Simulation summary

BaFeAs2 (P21/m) | PBE | magnetic moment per atom: 0.00 μB per atom
Au3NbTe4 (P-3m1) | r2SCAN+rVV10 | mass per unit volume: 9.80 g cm⁻³ | formation energy with respect to competing phases: 143 meV atom⁻¹ | cohesive energy of the solid: 3.63 eV per atom | DOS at the Fermi level: 0.52 per eV per atom
TiCu4Be (P63mc) | r2SCAN | ΔE_f: -0.09 eV per atom
LiCrVF6 (P-31c) | r2SCAN | highest magnetic moment on any atom: 2.52 μB | μ_0M_s: 0.72 T | energy of the lowest non-ferromagnetic order relative to the ferromagnetic state: 9 meV per magnetic atom